Calculated properties

TiNi4GeO8 in F-43m
functional: HSE06
magnetic moment: 0.00 μB per atom

Ni4La3As4 in Immm
functional: r2SCAN+rVV10
magnetic moment: 0.00 μB per atom